DFT results

NbSe2, sheet, on the lattice of NbS2 | DFT (PBE) | average nearest-neighbor distance ⟨dNN⟩: 2.589 Å | thickness d from the bottommost to the topmost atom: 3.449 Å | Se-site bond length averaged over the 3 nearest neighbours: 2.589 Å
LiBiO3 (space group R-3) | DFT (PBE) | relative energy E_rel (reference: R-3c structure): -6.32 meV/atom
AuLi3I4 (space group I4/mmm, tetragonal) | DFT (PBE) | electronic DOS in a window of about ±0.2 eV centered on the Fermi energy: 0.091 states/eV per atom | isotropic shear modulus μ (Hill approximation): 11.59 GPa | Hill-averaged Young's modulus: 30.10 GPa | single-crystal elastic constant C11: 44.90 GPa | single-crystal elastic constant C12: 15.06 GPa | single-crystal elastic constant C13: 18.12 GPa
SnPbSeTe (space group P4/mmm, tetragonal), (001) biaxial strain, ε = +3.6% | RPBE | average volume per atom: 35 Å3/atom
Ge5Si3 (space group P3m1, trigonal) | GFN1-xTB (tight binding) | average volume per atom: 23 Å3/atom
TiZrN2 (space group R-3m, rhombohedral) | DFT (PBEsol) (remark: doubtful: it includes the strain energy of another functional's geometry) | E_form: -1.9 eV atom⁻¹
wurtzite zinc sulfide (space group P63mc, hexagonal), under uniaxial strain of +0.8% in the [11-20] direction | HSE06@PBE | theoretical lowest direct bandgap: 3.435 eV; vs experiment: unstrained ZnS (2H, P63mc): band gap 3.91 eV (2 K, gap at Gamma)
SnHfN2F2 (space group P-4m2, tetragonal) | DFT (PBE) | mh* (harmonic average over directions): 1.617 m₀
NiMnS2 (space group R-3m, rhombohedral) | DFT (r2SCAN) | mean carrier speed at the Fermi energy: 3.961 10⁵ m/s | largest local spin magnetic moment μ_spin: 4.051 μ_B
wurtzite CdSe (space group P63mc) | hybrid DFT (HSE06) | theoretical band gap: 1.6 eV; vs experiment: band gap 1.74 eV (α, 298 K)
K2WO4 (space group C2/m), at 3 GPa | DFT (PBE) | theoretical band gap: 4.9 eV
ZnHgSTe (space group P3m1, trigonal) | DFT (r2SCAN) | lowest q = 0 optical phonon frequency ν_opt (minus sign if imaginary): 29.17 cm-1
EuSb2S4 (space group Pnma, orthorhombic) | PBE+U | magnetic moment: 1.0 μB per atom
NiCo2Fe3 (space group Cmmm, orthorhombic), (001) biaxial strain, ε = +3% | DFT (PBE) | average volume per atom: 12 Å3/atom
NiCoMnGe (space group F-43m, cubic), in the unit cell of MnRhNiGe | revTPSS | electronic DOS in a window of about ±0.2 eV centered on the Fermi energy: 0.625 states/eV per atom | mean carrier speed at the Fermi energy: 3.456 10⁵ m/s | spin polarization near the Fermi level: -31.80 % | largest local spin magnetic moment μ_spin: 3.517 μ_B
Mo3WS7Se (space group P3m1, trigonal), +2% biaxial strain parallel to (0001), zero out-of-plane strain | r²SCAN+rVV10 | E(ε) − E(0): 12.81 meV/atom | half-trace of the in-plane stress tensor (compression negative): 5.359 GPa
Zn4Se3Te (space group Cm), +3% uniaxial strain along [010], other dimensions held | DFT-LDA | theoretical lowest direct bandgap: 0.823 eV
TiZr4N5 (space group C2/m, monoclinic), (001) biaxial strain, ε = -1.5% | DFT (PBE) | a: 10.48 Å | lattice parameter b: 3.156 Å | unit cell dimension c: 7.910 Å | theoretical density: 7.018 g/cm³ | average nearest-neighbor distance ⟨dNN⟩: 2.222 Å | shortest Ti–X distance (X in the first shell): 2.189 Å
Ti2SrCaO6 (space group P4/mmm, tetragonal) | DFT (PBEsol) | E_form: -3.2 eV atom⁻¹
MoW2NbSi8 (space group P2/m, monoclinic), +1% biaxial strain parallel to (010), zero out-of-plane strain | PET-OMAD-S (machine-learned potential) | E(ε) − E(0): 3.905 meV/atom | half-trace of the in-plane stress tensor (compression negative): 4.602 GPa
MoAg (space group P4/nmm) | MACE-MPA-0 (machine-learned potential) | lowest q = 0 optical phonon frequency ν_opt (minus sign if imaginary): -34.28 cm-1
Fe3PtCo3W (space group P-4m2, tetragonal) | DFT (PBEsol) | magnetic moment: 1.1 μB per atom
hexagonal nickel(II) sulfide, (0001) biaxial strain, ε = +2.4% | DFT (PBEsol) | lowest q = 0 optical phonon frequency ν_opt (minus sign if imaginary): 50.50 cm-1
B2 RuTi, (111) biaxial strain, ε = +3.6% | DFT (PBE) | theoretical band gap: 0.0 eV; vs experiment: unstrained RuTi (B2, Pm-3m): band gap 0 eV (a metal, no gap)
ReWS4 (space group P-6m2, hexagonal) | DFT (r2SCAN) | magnetic moment: 0.2 μB per atom
tungsten disulfide, 2D slab | DFT (PBEsol) | ionization potential (IP): 5.8 eV
Hf2CSi (space group Pmmn, orthorhombic), at 3 gigapascals | DFT (r2SCAN) | a: 3.245 Å | lattice parameter b: 5.075 Å | unit cell dimension c: 7.470 Å | theoretical density: 10.72 g/cm³ | average nearest-neighbor distance ⟨dNN⟩: 2.335 Å | shortest Hf–X distance (X in the first shell): 2.252 Å
Hf5SiN8 (space group F-43m, cubic) | DFT (PBE) (remark: doubtful) | static dielectric constant: 79
magnesium chloride (space group P42/mnm, tetragonal) | DFT (r2SCAN) | static dielectric constant: 8
Re3N (space group P-6m2), +2% biaxial strain in the (11-20) plane | DFT (PBEsol) | theoretical band gap: 0.0 eV
NbZr4N5 (space group R-3m, rhombohedral) | SevenNet-l3i5 (machine-learned potential) (remark: without LO-TO splitting) | highest-frequency Γ mode without LO–TO splitting: 470 cm-1
lithium metasilicate (space group Cmc21, orthorhombic) | DFT (r2SCAN) | mh* (harmonic average over directions): 2.311 m₀